DFT results

GGA-PBE gives MgPb2S2Se [Imm2, #44] ((100) in-plane biaxial strain of +1.5%, no out-of-plane cell relaxation) an elastic strain energy of 3.844 meV atom⁻¹ and an average in-plane normal stress (+ tensile, − compressive) of 1.714 GPa.

rSCAN predicts that Pd5NiSi3 [Amm2, #38] (remark: doubtful: it includes the strain energy of another functional's geometry) has a ΔE_f of -0.6 eV/atom.

WC predicts that gallium phosphide (GaP) [R-3m, #166] ((0001) in-plane biaxial strain of +1.5%, no out-of-plane cell relaxation) has a calculated smallest valence-to-conduction band gap at the same k-point of 0.974 eV. Experiment gives unstrained GaP (F-43m) a smallest direct gap of 2.76 eV (300 K).

GGA-PBEsol predicts that Fe3Co2Cu7 [P-4m2, #115] (under an applied pressure of 8 GPa) has an a of 3.545 angstrom, a length of lattice vector c of 10.38 angstrom, a volumetric mass density of 9.293 g/cm^3, a mean nearest-neighbour distance of 2.450 angstrom, a distance from cobalt to the closest atom in its first coordination shell of 2.424 angstrom and a longest center-to-vertex distance in the Co coordination polyhedron of 2.507 angstrom.

PET-OMAD-S (machine-learned potential) predicts that PbCdSe2 [R-3m, #166] (remark: without LO-TO splitting) has a highest Γ-point phonon frequency of 157 cm^-1.

GGA-PBEsol predicts that aluminium vanadate (AlVO4) [Cmmm, #65] has a ΔE_f of -2.6 eV/atom.

GGA-PBE gives ZrWTe4 [Pc, #7] an atomic volume of 28 Å³/atom.

revPBE predicts that half-Heusler MnNiSb [F-43m, #216] has a calculated bandgap energy of 0.0 eV. When MnNiSb (F-43m) is measured, the band gap is 0 eV (C1_b half-Heusler, metallic, no gap).

CHGNet 0.3.0 (machine-learned potential) predicts that fluorite-type lutetium dihydride (under biaxial strain of +0.5% in the (111) plane) has an elastic strain energy of 0.191 meV atom⁻¹ and an average in-plane normal stress (+ tensile, − compressive) of 0.541 GPa.

PET-OMAD-S (machine-learned potential) predicts that La2NP [R-3m, #166] (under biaxial strain of +1% in the (0001) plane) (remark: without LO-TO splitting) has a highest Γ-point phonon frequency of 396 cm^-1.

GGA-PBEsol predicts that CuHfTiAs3 [Pmm2, #25] has a N(E) within ~0.2 eV of E_F of 0.472 states/eV per atom.

GGA-PBE predicts that ordered Cd2MnSe1.5Te1.5 [Pm, #6] (under biaxial strain of -1.2% in the (001) plane) has a net magnetic moment μ of 0.8 μB per atom.

PET-OMAD-S (machine-learned potential) gives ZrTa2C3 [P-3m1, #164] (remark: without LO-TO splitting) a highest Γ-point phonon frequency of 677 cm^-1.

GGA-PBEsol predicts that copper gallium oxide (CuGaO2) [P3m1, #156] has an a of 3.184 angstrom, a length of lattice vector c of 5.417 angstrom, a volumetric mass density of 5.770 g/cm^3 and a mean nearest-neighbour distance of 1.899 angstrom. When CuGaO2 (R-3m) is measured, the density is 6.034 g/cm³ (X-ray).

r²SCAN predicts that strontium bismuth tantalate (SrBi2Ta2O9) [I4/mmm, #139] has a calculated bandgap energy of 2.7 eV. In the lab, SrBi2Ta2O9 (Cmc21) shows a band gap of 3.94 eV (photoconductivity).

r²SCAN predicts that WMoN2 [P3m1] (+1% biaxial strain in the (0001) plane) has a N(E) within ~0.4 eV of E_F of 0.370 states/eV per atom.

rSCAN gives SnZnO2 [P4/nmm, #129] a calculated bandgap energy of 0.2 eV.

GLLB-SC gives ordered WSe0.25Te1.75 [Pm, #6] a reciprocal of the direction-averaged inverse hole effective mass of 0.517 m0.

EAM (force field) predicts that rhenium (Re) [P6_3/mmc, #194] (+1% [0001] uniaxial strain) (remark: without LO-TO splitting) has a highest Γ-point phonon frequency of 242 cm^-1.

r2SCAN+rVV10 predicts that IrO2 [P42/mnm] has a N(E) within ~0.2 eV of E_F of 0.478 states/eV per atom.

PBE+D3(BJ) predicts that Hf4S7Se [P3m1] has a bulk modulus of 38 GPa.

GGA-PBE predicts that a nanosheet of ZrPtS2Te2 has a calculated bandgap energy of 0.0 eV.

GGA-PBEsol gives Pd2GeSi [Pmn21] (-1% biaxial strain in the (010) plane) an atomic volume of 15 Å³/atom.

GGA-PBE gives RuNi2Sn [Fm-3m, #225] an atomic volume of 14 Å³/atom.

GGA-PBE gives RbCs3BrICl2 [P4/mmm] an electron band mass of 0.41 m0.

GGA-PBE predicts that monoclinic WO3 [P21/c] (-0.8% uniaxial strain along [100]) has an elastic strain energy of 0.300 meV atom⁻¹ and a tension-positive uniaxial stress of -0.646 GPa.

GGA-PBE predicts that Mg2ZnO3 [Immm] has an a of 3.029 angstrom, a unit-cell edge length b of 4.275 angstrom, a length of lattice vector c of 9.073 angstrom, a volumetric mass density of 4.580 g/cm^3, a mean nearest-neighbour distance of 2.122 angstrom and a distance from oxygen to the closest atom in its first coordination shell of 2.115 angstrom.

GGA-PBE predicts that ordered TaW0.5Mo1.5C3 [Cm, #8] (+1.5% [001] uniaxial strain) has a N(E) within ~0.4 eV of E_F of 0.464 states/eV per atom, an elastic strain energy of 2.348 meV atom⁻¹ and a tension-positive uniaxial stress of 5.245 GPa.

r²SCAN predicts that RuCo3Si8 [R-3m] (+2.4% biaxial strain in the (0001) plane) has a relative change in the (0001) interplanar spacing of -2.398 %.

GGA-PBE predicts that ordered Mg0.5Zn0.5O [R3m, #160] has a Hill-averaged shear modulus G_H of 43.18 GPa, a modulus of elasticity (Hill average) of 115.4 GPa, an elastic modulus C11 of 189.5 GPa, an elastic modulus C12 of 84.02 GPa and an elastic modulus C13 of 73.91 GPa.

PET-OMat-S (machine-learned potential) predicts that BaScSiH [P3m1, #156] (same cell size and shape as BaAlSiH) (remark: without LO-TO splitting) has a highest Γ-point phonon frequency of 1074 cm^-1.

WC gives KPbAs [P6_3/mmc, #194] (remark: doubtful: it includes the strain energy of another functional's geometry) a ΔE_f of -0.2 eV/atom.